Simulation summary

CoNiAgAl in Pmm2 was studied in PBEsol, where its min. optical phonon freq. at Γ (imag. as negative) equals 99.19 cm^-1. Within SevenNet-0+D3(BJ) (machine-learned potential), YSc$_3$Ga$_2$N$_6$ (yttrium scandium gallium nitride) in P2/m is found to have a min. optical phonon freq. at Γ (imag. as negative) of 66.16 cm^-1. the Rh-Pd-Zn compound Rh$_2$PdZn$_3$ in P4/mmm was studied in PBEsol, where its min. optical phonon freq. at Γ (imag. as negative) equals 108.1 cm^-1. MgCa$_3$O$_4$ (magnesium calcium oxide) in P$\bar{4}$3m (constrained to the MgCd$_3$O$_4$ lattice) was studied in MACE-MPA-0 (machine-learned potential), where its min. optical phonon freq. at Γ (imag. as negative) equals 154.4 cm^-1. Within SevenNet-l3i5 (machine-learned potential), LaAgO$_3$ (lanthanum silver oxide) in R$\bar{3}$c (constrained to the LaCuO$_3$ lattice) is found to have a min. optical phonon freq. at Γ (imag. as negative) of -123.3 cm^-1. Within r2SCAN+rVV10, galena (PbS) in Fm-3m (+1.5% shear strain between [110] and [001]) is found to have a min. optical phonon freq. at Γ (imag. as negative) of 55.08 cm^-1. Within PBEsol, Cu$_2$SiS$_3$ in Cmc2$_1$ ((010)-plane biaxial strain: +1.5%) is found to have a min. optical phonon freq. at Γ (imag. as negative) of 69.82 cm^-1, an orientationally averaged electronic relative permittivity ε$_r$,∞ of 9.265 and a static refractive index n(0) averaged over directions of 3.044. Ga3BAsSb2P in Pm was studied in LDA, where its min. optical phonon freq. at Γ (imag. as negative) equals 44.82 cm^-1.